Formula & Symmetry & Case & Theory & Remark & Result \\
\hline
orthorhombic Hg$_{2}$BeTe$_{3}$ & Imm2 & light: lamp, lifetime: 1, gap: HSE06, bands: semilocal & a photovoltaic cell's simulation (drift-diffusion, with HSE06's gap and AMSET on r2SCAN's bands) & - & photovoltaic efficiency η under lamplight 0.684 %; open-circuit voltage under lamp illumination 0.05 V; short-circuit current density J$_{sc}$ normalized to lamp irradiance 421 mA/W; PV cell fill factor in lamplight 31 % \\
MgSiAsP & Cc & light: lamp, lifetime: 1, gap: HSE06, bands: semilocal & a photovoltaic cell's simulation (drift-diffusion, with HSE06's gap and AMSET on r2SCAN's bands) & - & photovoltaic efficiency η under lamplight 3.39 %; open-circuit voltage under lamp illumination 0.74 V; short-circuit current density J$_{sc}$ normalized to lamp irradiance 63 mA/W; PV cell fill factor in lamplight 73 % \\
tetragonal Cd$_{2}$OS & I$\bar{4}$2d & - & a photovoltaic cell's simulation (drift-diffusion, with HSE06's gap and AMSET on r2SCAN+U's bands) & - & photovoltaic efficiency η under lamplight 15.695 %; PV cell fill factor in lamplight 70 %; short-circuit current density J$_{sc}$ normalized to lamp irradiance 454 mA/W; open-circuit voltage under lamp illumination 0.50 V \\
IrAsTe & P213 & - & a photovoltaic cell's simulation (drift-diffusion, with HSE06's gap and AMSET on r2SCAN's bands) & - & photovoltaic efficiency η under lamplight 8.7 %; PV cell fill factor in lamplight 69 %; short-circuit current density J$_{sc}$ normalized to lamp irradiance 274 mA/W; open-circuit voltage under lamp illumination 0.46 V \\
tetragonal Cd$_{4}$BeTe$_{5}$ & I$\bar{4}$ & light: lamp, lifetime: 1, gap: G0W0, bands: semilocal & a photovoltaic cell's simulation (drift-diffusion, with G0W0's gap and AMSET on r2SCAN's bands) & - & photovoltaic efficiency η under lamplight 21.4 %; open-circuit voltage under lamp illumination 1.05 V; short-circuit current density J$_{sc}$ normalized to lamp irradiance 249 mA/W; PV cell fill factor in lamplight 81 % \\
monoclinic Cd$_{3}$Te$_{2}$Se & Cc & - & a photovoltaic cell's simulation (drift-diffusion, with HSE06's gap and AMSET on r2SCAN's bands) & - & photovoltaic efficiency η under lamplight 11.4 %; PV cell fill factor in lamplight 66 %; short-circuit current density J$_{sc}$ normalized to lamp irradiance 430 mA/W; open-circuit voltage under lamp illumination 0.40 V \\
rhombohedral ZnIn$_{2}$SnO$_{6}$ & R3 & light: lamp, lifetime: 1, gap: HSE06, bands: semilocal & a photovoltaic cell's simulation (drift-diffusion, with HSE06's gap and AMSET on r2SCAN's bands) & - & photovoltaic efficiency η under lamplight 0 %; open-circuit voltage under lamp illumination 1.59 V; short-circuit current density J$_{sc}$ normalized to lamp irradiance 0 mA/W; PV cell fill factor in lamplight 56 % \\
MgCdTe2 & P-4m2 & - & a photovoltaic cell's simulation (drift-diffusion, with HSE06's gap and AMSET on r2SCAN's bands) & - & photovoltaic efficiency η under lamplight 16.68 %; PV cell fill factor in lamplight 81 %; short-circuit current density J$_{sc}$ normalized to lamp irradiance 185 mA/W; open-circuit voltage under lamp illumination 1.11 V \\
orthorhombic ZnSnN2 & Pna21 & light: lamp, lifetime: 1, gap: HSE06, bands: semilocal, shift: -0.14 & a photovoltaic cell's simulation (drift-diffusion from r2SCAN+rVV10 and HSE06, with an input set by hand) & with an input set by hand & photovoltaic efficiency η under lamplight 12.4 %; open-circuit voltage under lamp illumination 0.40 V; short-circuit current density J$_{sc}$ normalized to lamp irradiance 465 mA/W; PV cell fill factor in lamplight 66 % \\
tetragonal ordered Mg$_{0.2}$Cd$_{0.8}$S & I$\bar{4}$ & - & a photovoltaic cell's simulation (drift-diffusion, with HSE06's gap and AMSET on r2SCAN+U's bands) & - & photovoltaic efficiency η under lamplight 4.717 %; PV cell fill factor in lamplight 83 %; short-circuit current density J$_{sc}$ normalized to lamp irradiance 38 mA/W; open-circuit voltage under lamp illumination 1.47 V \\
triclinic ThSe$_{2}$Br$_{2}$ & P$\bar{1}$ & - & a photovoltaic cell's simulation (drift-diffusion, with HSE06's gap and AMSET on r2SCAN's bands) & - & photovoltaic efficiency η under lamplight 0.96 %; PV cell fill factor in lamplight 71 %; short-circuit current density J$_{sc}$ normalized to lamp irradiance 9 mA/W; open-circuit voltage under lamp illumination 1.52 V \\
tetragonal Si$_{2}$BP & I$\bar{4}$2d & - & a photovoltaic cell's simulation (drift-diffusion, with HSE06's gap and AMSET on r2SCAN's bands) & - & photovoltaic efficiency η under lamplight 0 % \\
orthorhombic CdGaSbTe & Pmn2$_{1}$ & light: lamp, lifetime: 1, gap: HSE06, bands: semilocal & a photovoltaic cell's simulation (drift-diffusion, with HSE06's gap and AMSET on r2SCAN's bands) & - & photovoltaic efficiency η under lamplight 0.789 %; open-circuit voltage under lamp illumination 0.06 V; short-circuit current density J$_{sc}$ normalized to lamp irradiance 443 mA/W; PV cell fill factor in lamplight 32 % \\
monoclinic Ag$_{2}$CdSiTeS$_{3}$ & Cm & - & a photovoltaic cell's simulation (drift-diffusion, with HSE06's gap and AMSET on r2SCAN's bands) & - & photovoltaic efficiency η under lamplight 15.6 %; PV cell fill factor in lamplight 71 %; short-circuit current density J$_{sc}$ normalized to lamp irradiance 374 mA/W; open-circuit voltage under lamp illumination 0.59 V \\
monoclinic GaAl$_{2}$As$_{3}$ & Cc & - & a photovoltaic cell's simulation (drift-diffusion, with HSE06's gap and AMSET on r2SCAN's bands) & - & photovoltaic efficiency η under lamplight 7.39 %; PV cell fill factor in lamplight 79 %; short-circuit current density J$_{sc}$ normalized to lamp irradiance 103 mA/W; open-circuit voltage under lamp illumination 0.91 V \\
YInSe3 & R3m & - & a photovoltaic cell's simulation (drift-diffusion, with HSE06's gap and AMSET on r2SCAN's bands) & - & photovoltaic efficiency η under lamplight 14.1 %; PV cell fill factor in lamplight 69 %; short-circuit current density J$_{sc}$ normalized to lamp irradiance 431 mA/W; open-circuit voltage under lamp illumination 0.48 V \\